First-principles data

[HISS] V₂Zr₄C₃ [P31m], at the lattice parameters of Nb₄V₂C₃: calculated energy gap = 0.00 eV
[revM06] Al₂S₂Te [I4₁md]: calculated energy gap = 5.17 eV
[DFT-HSE06] Zn₂MgF₆ [P-31m], P = 16 GPa: calculated energy gap = 7.42 eV
[vdW-DF2] Hg3SbAs2P3 [P31m]: calculated energy gap = 0.77 eV
[GFN1-xTB (tight binding)] 2H-NbS2 [P63/mmc], -2.4% biaxial strain in the (0001) plane (remark: doubtful: it relaxed to a cell whose proportions differ from the given one's by over 8%): calculated energy gap = 0.00 eV; vs expt.: unstrained NbS2 (2H, P63/mmc): band gap = 0 eV (a metal, no gap)
[DFT-HSE06] HfW2TiSi4 [Pm]: calculated energy gap = 0.00 eV
[DFT-HSE06] GaB₂N₂As [P3m1], at the lattice parameters of GaB₂N₂P: calculated energy gap = 0.00 eV
[DFT-HSE06] AuPO₄ [C2/c]: calculated energy gap = 3.53 eV
[r2SCAN0+SOC] Ga2Al2B3P7 [I-4m2]: calculated energy gap = 2.22 eV
[DFT-HSE06] SnAg₂Au [P3m1]: calculated energy gap = 0.00 eV
[TM] InTiY₂N [P4/mmm], at the lattice parameters of Y₂HfInN: calculated energy gap = 0.00 eV
[WC] AgNa₃I₃Br [Pm-3m]: calculated energy gap = 0.74 eV